Compound, Space group, System, Functional, Cell volume per atom [Å³ per atom]
Zn₃Mg₁₇Y₃Ca₃Li₃H, R3m, non-spin-polarized, r2SCAN, 22.8